* Pd7Te in Fm-3m, neutral Te vacancy, 32-atom cell, Te-rich: SG4 defect formation energy 2.58 eV